According to PET-OMat-S+D3(BJ) (machine-learned potential), a substitutional indium impurity at the gallium site (InGa) (site 2 of 5) in trigonal Al1 As6 Ga5 (P3m1) (1 in 15) has a substitution energy E_sub of 0.4 eV. At the r2SCAN level, the (100) surface plane of orthorhombic Hf3 O8 Si1 (Cmmm) (9.9 Å film) shows an E_vac − E_VBM of 6.7 eV. At the PBEsol level, a (11-20) slab of Ca1 Mg1 Si1 (about 9 Å thick (on the ordered crystal's own axes)) shows an electron work function of 3.8 eV. At the rev-vdW-DF2 level, a substitutional lead impurity at the antimony site (PbSb) in trigonal Au1 Ge2 Sb1 Te5 (P3m1) (1 in 4) shows a substitution energy E_sub of -0.4 eV. At the PBE+D3(BJ) level, Si substituting for Bi in BiSbBr6 (R3) (1 in 4) shows a maximum local spin moment of 0.251 μ_B. According to PBEsol, Li4Mg (C2/m) has an enthalpy of formation of 0.0 eV per atom. At the LDA level, the (110) surface of TiZrCN (P4/mmm) (9.0 Å film) shows an electron work function of 3.5 eV. According to PBE, the (11-20) surface plane of NiAs-type NiBi (P63/mmc) (6.2 Å film) has an electron work function of 4.1 eV. According to PBEsol, a substitutional silicon impurity at the nitrogen site (SiN) in CuAu-ordered Ga0.5Al0.5N (P-4m2) (25% Si) has a theoretical HOMO-LUMO gap of 0.000 eV. According to PBEsol, orthorhombic As1 Mg3 Sb1 (Pmm2) has a unit-cell edge length a of 4.609 Å, a b-axis lattice constant of 4.368 Å, a unit-cell edge length c of 6.513 Å, a crystal density of 3.414 g/cm³, a mean nearest-neighbour (NN) spacing of 2.722 Å and a mean separation ⟨d⟩ between antimony and its 6 closest neighbors of 2.846 Å. According to WC, the (11-20) surface plane of hexagonal Ag1 In1 (P-6m2) (6.5 Å film) has an electron work function of 4.0 eV. According to PBE, a substitutional calcium impurity at the scandium site (CaSc) in trigonal ordered Sc0.5Al0.5N (P3m1) (1 in 9) has a maximum local spin moment of 0.276 μ_B.